- Ti$_2$V$_4$O$_{13}$ (#12): DFT (r2SCAN) shear modulus 73 GPa, tensile modulus 192 GPa
- NbMnSi (11$\bar{2}$0) surface (#189): DFT (r2SCAN) surface formation energy 2.30 J m⁻²